compound, space group, case, functional, result
LaLuH4, P4/mmm, 1 + 1 superlattice, r²SCAN, "mean density of states in a window of roughly ±0.4 eV centred on E_F 0.252 states/eV per atom; Drude ħω_p (rms average over x, y and z) 3.997 eV; ab-plane unscreened plasma frequency 4.010 eV; free-carrier plasma energy in the c direction 3.971 eV; orientationally averaged ρλ figure of merit 17.56 10⁻¹⁶ Ω m²; ρ_0λ within the basal plane 17.33 10⁻¹⁶ Ω m²"
monoclinic SnAlTiPbO6, Pm, -, OFR2, mean density of states in a window of roughly ±0.4 eV centred on E_F 0.208 states/eV per atom